With WC, we obtain for the (11-20) surface plane of rhombohedral CoAg (space group R-3m) (film 8.1 angstroms in thickness) an average DOS within approximately ±0.2 eV of the Fermi level of 1.181 states/eV per atom, a spin polarization near EF of -68.54 % and a maximum atom-resolved spin moment of 1.891 μ_B.